Simulation summary

When Ni2PdO4 [Cmmm] is calculated with optB86b-vdW+SOC (remark: not the ground state), the net magnetic moment μ is 0.49 Bohr magnetons per atom.
We ran mBEEF on PtMnO3 [R-3] and found that its net magnetic moment μ is 0.00 Bohr magnetons per atom.